rutile TiO2 with 1 Ti replaced by Nd and 1 by Ta in a supercell of 8 formula units, lowest arrangement found, stress-free, space group P1, the ideal rutile cell's axes a ≤ b, single domain at 0 K and fixed strain
functional: r²SCAN+rVV10 with its own Born charges and ε∞
remark: this method missed its lab check; functionals give different forms of the rutile cell; functionals disagree over twofold along one direction; the cell is polar, so this may be a frozen ferroelectric's response; undoped rutile TiO2 comes out much too soft
static κ along the a axis: 53.5
static εr along b: 69.5
static permittivity εc: 80.8